First-principles data

formula, symmetry, case, theory, remark, result
IrRh2CoO8, Cmmm, "neutral interstitial N (N_i), periodic cell with 24 atoms", r²SCAN, -, density of states within about 0.4 eV of the Fermi level 0.473 states/eV per atom
LaAuCu4, F-43m, -, r²SCAN, -, density of states within about 0.4 eV of the Fermi level 0.452 states/eV per atom
V2W, P6_3/mmc, "neutral vanadium monovacancy (v_V) (site 2 of 2), periodic cell with 36 atoms", HSE06, -, density of states within about 0.4 eV of the Fermi level 0.492 states/eV per atom
In4AlPSb4, R3m, "neutral P-on-In antisite (P_In) (site 2 of 4), periodic cell with 30 atoms", PBEsol, "doubtful: the average over energy may be far from the value at the Fermi level itself, and can even change the other way", density of states within about 0.4 eV of the Fermi level 0.111 states/eV per atom
Mo, Im-3m, "substitutional Sc atom (Sc_Mo), 1 of 32 replaced", PBEsol, doubtful, density of states within about 0.4 eV of the Fermi level 0.599 states/eV per atom
Ca2In8Ga, Cmmm, "In-site Cd (Cd_In) (site 3 of 3), 1 of 24 replaced", LDA, -, density of states within about 0.4 eV of the Fermi level 0.469 states/eV per atom
Ni3CuAl2, Cmmm, -, HSE06, -, density of states within about 0.4 eV of the Fermi level 0.299 states/eV per atom
ZrSnTeS3, -, atomically thin sheet, r²SCAN, -, density of states within about 0.4 eV of the Fermi level 0.172 states/eV per atom
MnNi14Sn, P4/mmm, "neutral Ni monovacancy (V_Ni) (site 5 of 5), periodic cell with 32 atoms", PBEsol, -, density of states within about 0.4 eV of the Fermi level 1.375 states/eV per atom; spin polarisation near the Fermi level -39.43 %; net spin moment of the cell 19.07 μB; largest spin moment on one atom 3.316 μB
V3Cr5, P4/mmm, "neutral O interstitial, 32-atom cell", HSE06, -, density of states within about 0.4 eV of the Fermi level 0.443 states/eV per atom
Pd13In3, Amm2, "In-site Zn (Zn_In) (next to 1 In and 11 Pd), 1 of 6 replaced", r²SCAN+D3(BJ), -, density of states within about 0.4 eV of the Fermi level 0.786 states/eV per atom
Zr2TaC2, C2/c, "neutral C monovacancy (V_C), periodic cell with 30 atoms", HSE06, -, density of states within about 0.4 eV of the Fermi level 0.328 states/eV per atom
ScPtGe, Pnma, "Pt-site Au (Au_Pt), 1 of 8 replaced", HSE06, -, density of states within about 0.4 eV of the Fermi level 0.286 states/eV per atom
Ag5Au3CuSn2, Cm, -, r²SCAN+SOC, -, density of states within about 0.4 eV of the Fermi level 0.318 states/eV per atom
AgAu3Sn, C2/c, "neutral Ag monovacancy (V_Ag), periodic cell with 30 atoms", LDA, -, density of states within about 0.4 eV of the Fermi level 0.293 states/eV per atom
Cu2C3S3, P-1, "Cu-site Be (Be_Cu) (site 2 of 3), 1 of 8 replaced", HSE06, -, density of states within about 0.4 eV of the Fermi level 0.131 states/eV per atom